DFT results

With PET-OMAD-S (machine-learned potential), we obtain for CdSnBr6 in R-3 an elastic constant C44 of 14.53 GPa, a Poisson's ratio (Hill average) of 0.274, a longitudinal speed of sound in a polycrystal of 2.806 km/s, a transverse speed of sound in a polycrystal of 1.566 km/s and an elastic Debye temperature of 168.8 K.